Calculated properties

orthorhombic ZrY5 (Amm2) by DFT-r2SCAN → mean Bader charge (Y) 0.43 e, mean Bader charge (Zr) -1.85 e
tetragonal VZnMg6O8 (P4/mmm) by r²SCAN+U → mean Bader charge (Mg) 1.75 e, mean Bader charge (Zn) 1.31 e, mean Bader charge (V) 1.46 e, mean Bader charge (O) -1.66 e
hexagonal Zn5Y (P63/mmc) by DFT-r2SCAN → mean Bader charge (Y) 1.61 e, mean Bader charge (Zn) -0.32 e
monoclinic vanadium(II) phosphate (P21/c) by r²SCAN+U → mean Bader charge (V) 1.57 e, mean Bader charge (P) 3.88 e, mean Bader charge (O) -1.56 e
monoclinic DySmNCl3 (C2/m) by r²SCAN+rVV10 → mean Bader charge (Sm) 2.04 e, mean Bader charge (Dy) 1.98 e, mean Bader charge (N) -1.77 e, mean Bader charge (Cl) -0.75 e
Sc2Mg2Ni3 (R-3m) by DFT-r2SCAN → mean Bader charge (Sc) 1.44 e, mean Bader charge (Mg) 1.42 e, mean Bader charge (Ni) -1.91 e
cubic CuFe4Nb (F-43m) by DFT-r2SCAN → mean Bader charge (Nb) 1.07 e, mean Bader charge (Fe) -0.22 e, mean Bader charge (Cu) -0.19 e
orthorhombic Ga4ZrY (Immm) by DFT-r2SCAN → mean Bader charge (Y) 1.60 e, mean Bader charge (Zr) 1.44 e, mean Bader charge (Ga) -0.76 e
hexagonal Ga6Cu4La (P-6m2) by DFT-r2SCAN → mean Bader charge (La) 1.47 e, mean Bader charge (Cu) -0.41 e, mean Bader charge (Ga) 0.03 e
cubic CoSbSe (P213) by DFT-r2SCAN → mean Bader charge (Co) 0.14 e, mean Bader charge (Sb) 0.46 e, mean Bader charge (Se) -0.60 e
SrLu2S4 (Pnma) by DFT-r2SCAN → mean Bader charge (Sr) 1.56 e, mean Bader charge (Lu) 2.00 e, mean Bader charge (S) -1.39 e
cubic InCuPtZr (F-43m) by DFT-r2SCAN → mean Bader charge (Zr) 1.66 e, mean Bader charge (Pt) -1.66 e, mean Bader charge (Cu) -0.35 e, mean Bader charge (In) 0.35 e